Computed values

DFT (r2SCAN) gives Y2Sc2InN5 [C2] a ΔEf of -1.64 eV per atom.
SevenNet-l3i5 (machine-learned potential) gives RuNiGaAl [Pmmm, orthorhombic] a ΔEf of -0.56 eV per atom.
rev-vdW-DF2 predicts that a two-dimensional (2D) nanosheet of NbSe2I2 [C2/m, monoclinic] (1 layer) has a ΔEf of -0.69 eV per atom.
DFT (r2SCAN) predicts that Ta4HfV3C6 [P1, triclinic] has a ΔEf of -0.73 eV per atom.
PET-OMat-S (machine-learned potential) gives MoRuAl4 [Cmmm] a ΔEf of -0.35 eV per atom.
hybrid DFT (HSE06) gives Tl8S2TeSe [P-1] (remark: doubtful: it relaxed to a cell whose proportions differ from the given one's by over 8%) a ΔEf of -0.36 eV per atom.
hybrid DFT (HSE06) predicts that Tl2HgSe2 [Pbam, orthorhombic] has a ΔEf of -0.34 eV per atom.
DFT (r2SCAN) predicts that CsKCuBrCl6 [I-4m2] has a ΔEf of -1.18 eV per atom.
DFT (r2SCAN) predicts that Pb2Cd2SnSe5 [R-3m, rhombohedral] has a ΔEf of -0.61 eV per atom.
DFT (r2SCAN) gives BaIr2 [P4_332, cubic] a ΔEf of -0.36 eV per atom.
TM predicts that Mg4RhNi [I422, tetragonal] (remark: doubtful: it includes the strain energy of another functional's geometry) has a ΔEf of -0.19 eV per atom.
DFT (PBEsol) gives Ni6Au2Sn4BiSb [P1, triclinic] a ΔEf of -0.18 eV per atom.